We ran r2SCAN molecular dynamics on the recoil ejection of H from the surface of Si(100)-(2×1), with one OH and one H on each dimer, and every OH on the same side of the row (one trajectory with 5.482 eV imparted along the outward normal to the topmost atom, H, held to the surface by 1 H-O bond, 1.18 nm² surface cell at 0 K) and found that its magnetic moment within the H's atomic spheres (at 1.75 fs) is 0.00 μB, its magnetic moment within the H's atomic spheres (at 4.09 fs) is 0.17 μB, its magnetic moment within the H's atomic spheres (at 8.78 fs) is 0.32 μB, its magnetic moment within the H's atomic spheres (at 16.12 fs) is 0.38 μB and its magnetic moment within the H's atomic spheres (at 24.48 fs) is 0.38 μB. We ran r2SCAN molecular dynamics on the recoil ejection of H from the surface of rearranged form of α-cristobalite SiO2(101) with NH2 (one trajectory with 5.469 eV imparted along the outward normal to the topmost atom, H, held to the surface by 1 H-N bond, 1.63 nm² surface cell at 0 K) and found that its magnetic moment within the H's atomic spheres (at 1.81 fs) is 0.00 μB, its magnetic moment within the H's atomic spheres (at 4.56 fs) is 0.25 μB, its magnetic moment within the H's atomic spheres (at 10.46 fs) is 0.36 μB, its magnetic moment within the H's atomic spheres (at 17.38 fs) is 0.38 μB and its magnetic moment within the H's atomic spheres (at 26.19 fs) is 0.38 μB.